When Ag4SiGeS6 in Cm is calculated with PBEsol, the min. optical phonon freq. at Γ (imag. as negative) is 21.84 cm⁻¹.
We ran r²SCAN on SrAgSi in P63/mmc and found that its min. optical phonon freq. at Γ (imag. as negative) is 67.28 cm⁻¹.
We ran PBEsol on GaAlInB2N5 in Cm and found that its min. optical phonon freq. at Γ (imag. as negative) is 116.3 cm⁻¹, its orientationally averaged electronic relative permittivity εr,∞ is 5.960 and its static refractive index n(0) averaged over directions is 2.441.
We ran rVV10 on In2TeS4 in C2/m (ε_biax = -0.75% in the (001) plane) and found that its min. optical phonon freq. at Γ (imag. as negative) is -33.59 cm⁻¹.
We ran PBEsol on CaRhNiSi2 in I-4m2 (+2.4% uniaxial strain along [110]) and found that its min. optical phonon freq. at Γ (imag. as negative) is 172.4 cm⁻¹.
When yttrium oxytelluride in I4/mmm (ε_biax = -0.8% in the (110) plane) is calculated with PBEsol, the min. optical phonon freq. at Γ (imag. as negative) is 73.09 cm⁻¹, the isotropic average of the lattice thermal conductivity tensor at 300 K is 6.002 W/m-K, the lattice thermal conductivity perpendicular to the c axis at 300 K is 7.649 W/m-K and the directionally averaged lattice thermal conductivity at 300 K without isotope scattering is 6.056 W/m-K.
When TiWSi in P4/nmm is calculated with PBEsol, the min. optical phonon freq. at Γ (imag. as negative) is 139.7 cm⁻¹.
When CaNiPdSi2 in I-4m2 is calculated with PET-OMat-S (machine-learned potential), the min. optical phonon freq. at Γ (imag. as negative) is 132.6 cm⁻¹.